Simulation summary

Crystal & System & Theory & Remark & E_seg at the most stable site vs. the same site type in bulk CuAl₂ (negative if bound) [eV] \\
\hline
Mo-for-Cu substitution at the (211) twin boundary in θ-CuAl₂ & 1.36 solute atoms per nm² & RPBE & not checked against measurements; may include another fault beside the boundary & -0.63 \\